Task: estimate the r²SCAN result for a Ga atom (neighbours O at 1.84, 1.85, 1.90 and 1.91 Å; nearest metal Zn at 3.07 Å; 2.88 Å from the defect) at interstitial H (charge +1; as a hydroxyl; nearest metals In at 2.4 Å, In at 2.6 Å, Ga at 2.9 Å, Ga at 3.0 Å and Zn at 3.2 Å) in reduced-density amorphous InGaZnO<sub>4</sub> (ρ = 5.24 g cm⁻³) (remark: not checked against measurements; a learned potential made the glass; without the cell's charged background, about 0.2 eV higher per unit of positive charge; with the core hole its sign may differ).
Answer: initial-state gallium 1s core-electron binding energy minus its mean value in the film without defects 0.07 eV and defect-induced initial-state shift in the Ga 1s binding energy of the same atom 0.44 eV